Crystal & System & Functional & Remark & Result \\
\hline
amorphous InGaZnO_x (In/Ga/Zn molar ratio 1/3/6) & Zn atom (with a share of the trapped electrons; neighbours O at 1.94, 2.02 and 2.49 Å; nearest metal Zn at 2.49 Å; 4.71 Å from the defect) at an O vacancy holding one H (charge -1; as H on metal; the missing O was bonded to 1 In and 2 Zn; nearest metals Zn at 1.8 Å, In at 2.1 Å, Zn at 2.8 Å, Zn at 2.8 Å and Zn at 3.0 Å) & LAK on r2SCAN geometries & such values missed their lab check; a learned potential made the glass; it may ionize in a larger cell; metals trap two of the electrons, and in HSE06 such forms are almost never as stable as charge +1 & quadrupole coupling C_Q of ⁶⁷Zn 35.6 MHz; field-gradient asymmetry η 0.49 \\
a-InZnO (In:Zn = 1:3) & Zn atom (bonded to 4 O; 3.19 Å from the defect) at an O vacancy holding two H (charge +2; as one H on metal and a hydroxyl; the missing O was bonded to 1 In and 3 Zn; nearest metals Zn at 1.9 Å, Zn at 1.9 Å, In at 2.4 Å, Zn at 2.5 Å and Zn at 3.0 Å) & LAK on r2SCAN geometries & such values missed their lab check; a learned potential made the glass & quadrupole coupling C_Q of ⁶⁷Zn -24.1 MHz \\
low-density amorphous InGaZnO$_{4}$ (4.75 g/cm³) & Zn atom (bonded to 4 O at 1.90 to 2.12 Å), quenched, defect-free, sample ID 8 & r2SCAN with semicore states & such values missed their lab check; a learned potential made the glass & quadrupole coupling C_Q of ⁶⁷Zn 18.6 MHz \\
a-GaZnO (Ga:Zn = 2:1) & Zn atom (bonded to 5 O at 1.93 to 2.15 Å), quenched, defect-free, sample ID 2 & LAK on r2SCAN geometries & such values missed their lab check; a learned potential made the glass & quadrupole coupling C_Q of ⁶⁷Zn 26.5 MHz \\
a-GaZnO (Ga:Zn = 1:5) & Zn atom (bonded to 4 O at 1.90 to 2.06 Å) (the higher in coupling of 2 such), quenched, defect-free, sample ID 1 & HSE06 on r2SCAN geometries & such values missed their lab check; a learned potential made the glass & quadrupole coupling C_Q of ⁶⁷Zn 27.7 MHz \\
amorphous InGaZnO_x (In/Ga/Zn molar ratio 1/1/2) & Zn atom (bonded to 4 O; 3.06 Å from the defect) at interstitial H (charge +1; as a hydroxyl; nearest metals Zn at 2.5 Å, Zn at 2.6 Å, In at 2.7 Å, In at 2.8 Å and Ga at 2.9 Å) & LAK on r2SCAN geometries & such values missed their lab check; a learned potential made the glass; includes a lasting rearrangement of the glass & quadrupole coupling C_Q of ⁶⁷Zn 21.2 MHz \\
amorphous InGaZnO_x (In/Ga/Zn molar ratio 2/1/1) & Zn atom (bonded to 4 O; 3.26 Å from the defect) at an O vacancy (charge 0; the missing O was bonded to 1 In and 2 Ga; nearest metals In at 1.5 Å, Ga at 1.7 Å, Ga at 2.8 Å, Zn at 3.2 Å and Zn at 3.3 Å) & HSE06 on r2SCAN geometries & such values missed their lab check; a learned potential made the glass & quadrupole coupling C_Q of ⁶⁷Zn -32.5 MHz \\
amorphous InGaZnO_x (In/Ga/Zn molar ratio 3/1/2) & Zn atom (bonded to 4 O and 1 H; to 4 O without the defect; 2.13 Å from the defect) at interstitial H (charge -1; as H on metal; nearest metals Ga at 1.6 Å, Zn at 2.1 Å, In at 3.1 Å, Zn at 3.2 Å and In at 3.3 Å) & HSE06 on r2SCAN geometries & such values missed their lab check; a learned potential made the glass; usually not the lowest form at this charge; includes a lasting rearrangement of the glass & quadrupole coupling C_Q of ⁶⁷Zn 21.7 MHz \\
amorphous InGaZnO_x (In/Ga/Zn molar ratio 5/1/6) & Zn atom (bonded to 4 O; 2.53 Å from the defect) at interstitial H (charge -1; as a hydroxyl; nearest metals Zn at 2.4 Å, Zn at 2.5 Å, In at 2.7 Å, Zn at 2.9 Å and Zn at 3.3 Å) & LAK on r2SCAN geometries & such values missed their lab check; a learned potential made the glass; it may ionize in a larger cell; metals trap two of the electrons, and in HSE06 such forms are almost never as stable as charge +1 & quadrupole coupling C_Q of ⁶⁷Zn -21.7 MHz \\
a-GaZnO (Ga:Zn = 1:1) & Zn atom (bonded to 4 O at 1.93 to 2.00 Å), quenched, defect-free, sample ID 1 & LAK on r2SCAN geometries & such values missed their lab check; a learned potential made the glass; the sign means little, as η is near 1 & quadrupole coupling C_Q of ⁶⁷Zn 7.3 MHz \\
amorphous InGaZnO_x (In/Ga/Zn molar ratio 4/2/3) & Zn atom (bonded to 4 O; 3.77 Å from the defect) at an O vacancy holding one H (charge +1; as H on metal; the missing O was bonded to 1 In, 1 Ga and 1 Zn; nearest metals Ga at 1.9 Å, Zn at 2.3 Å, In at 2.6 Å, Zn at 3.0 Å and In at 3.5 Å) & LAK on r2SCAN geometries & such values missed their lab check; a learned potential made the glass & quadrupole coupling C_Q of ⁶⁷Zn 17.5 MHz \\
amorphous InGaZnO_x (In/Ga/Zn molar ratio 1/1/4) & Zn atom (bonded to 5 O; to 4 O without the defect; 2.05 Å from the defect) at an O vacancy holding one H (charge -1; as H on metal; the missing O was bonded to 1 Ga and 3 Zn; nearest metals Ga at 1.7 Å, Zn at 2.0 Å, Zn at 2.5 Å, Zn at 2.6 Å and Zn at 3.3 Å) & r²SCAN & such values missed their lab check; a learned potential made the glass; it may ionize in a larger cell; metals trap two of the electrons, and in HSE06 such forms are almost never as stable as charge +1; includes a lasting rearrangement of the glass & quadrupole coupling C_Q of ⁶⁷Zn 16.6 MHz; field-gradient asymmetry η 0.67 \\
amorphous InGaZnO_x (In/Ga/Zn molar ratio 1/2/1) & Zn atom (bonded to 4 O; 2.46 Å from the defect) at an O vacancy holding two H (charge +2; as one H on metal and a hydroxyl; the missing O was bonded to 1 In, 2 Ga and 1 Zn; nearest metals Zn at 1.8 Å, In at 2.0 Å, Ga at 2.4 Å, Ga at 2.8 Å and Ga at 3.2 Å) & r²SCAN & such values missed their lab check; a learned potential made the glass; includes a lasting rearrangement of the glass; the sign means little, as η is near 1 & quadrupole coupling C_Q of ⁶⁷Zn 12.4 MHz; field-gradient asymmetry η 0.97 \\
amorphous InGaZnO_x (In/Ga/Zn molar ratio 1/3/2) & Zn atom (bonded to 4 O; 3.77 Å from the defect) (the lower in coupling of 2 such) at an O vacancy holding two H (charge 0; as two H on metals; the missing O was bonded to 2 Ga and 1 Zn; nearest metals Ga at 1.7 Å, Zn at 2.0 Å, Ga at 2.0 Å, Ga at 3.1 Å and In at 3.4 Å) & HSE06 on r2SCAN geometries & such values missed their lab check; a learned potential made the glass; the sign means little, as η is near 1 & quadrupole coupling C_Q of ⁶⁷Zn 17.7 MHz \\
amorphous In-Ga-Zn oxide (In:Ga:Zn = 5:1:3) & Zn atom (neighbours O at 1.87, 2.02 and 2.31 Å; H at 1.60 Å; nearest metal Zn at 2.88 Å; 1.6 Å from the defect) at an O vacancy holding one H (charge +1; as H on metal; the missing O was bonded to 3 In and 1 Zn; nearest metals Zn at 1.8 Å, In at 2.2 Å, In at 2.3 Å, In at 2.5 Å and In at 3.6 Å) & LAK on r2SCAN geometries & such values missed their lab check; a learned potential made the glass & quadrupole coupling C_Q of ⁶⁷Zn 39.2 MHz; field-gradient asymmetry η 0.70 \\
amorphous In-Ga-Zn oxide (In:Ga:Zn = 2:2:1) & Zn atom (bonded to 4 O; 2.50 Å from the defect) at interstitial H (charge -1; as a hydroxyl; nearest metals Ga at 2.3 Å, In at 2.4 Å, In at 2.4 Å, Zn at 2.5 Å and Ga at 2.5 Å) & HSE06 on r2SCAN geometries & such values missed their lab check; a learned potential made the glass; it may ionize in a larger cell; metals trap two of the electrons, and in HSE06 such forms are almost never as stable as charge +1 & quadrupole coupling C_Q of ⁶⁷Zn 31.2 MHz \\